According to GGA-PBE, a sheet of MgSn2O3 (+1% uniaxial strain along a shortest lattice vector) has a computed E$_g$ of 2.4 eV.
According to r2SCAN+D3(BJ), body-centered cubic silver has a near-Fermi-level density of states (DOS, window half-width ≈ 0.2 eV) of 0.273 states/eV per atom, a Fermi-surface average of v$_F$ of 14.29 10⁵ m/s, an elastic stiffness c11 of 104.6 GPa, an elastic stiffness c12 of 111.9 GPa and an elastic stiffness c44 of 66.33 GPa.
According to Tersoff (force field), ordered Ge$_{0.625}$Si$_{0.375}$ [P3m1, no. 156] (-0.8% uniaxial strain along [1-100]) has a strain-induced change in total energy of 0.627 meV per atom and a uniaxial stress σ (positive in tension) of -1.157 GPa.
At the r2SCAN meta-GGA level, SnHfSr$_2$O$_6$ [I4/m, no. 87] shows a computed minimum direct energy gap of 4.989 eV.
According to GGA-PBEsol, cubic lead zirconate [Pm-3m, no. 221] has a total energy with respect to the Pbam structure of 56.53 meV per atom.
According to r2SCAN+rVV10, Nb1 Te4 W1 [P-6m2] (remark: doubtful: it includes the strain energy of another functional's geometry) has a ΔH$_f$ of -0.3 eV per atom.
At the GGA-PBE level, calcium metaniobate [P4$_2$/mnm, no. 136] (-3.6% biaxial strain in the (001) plane) shows a hole eff. mass (directional harmonic avg.) of 2.260 m_e.
At the r2SCAN meta-GGA level, MnPd3O4 [Pm-3n] shows a net magnetization of 0.0 μ_B/atom.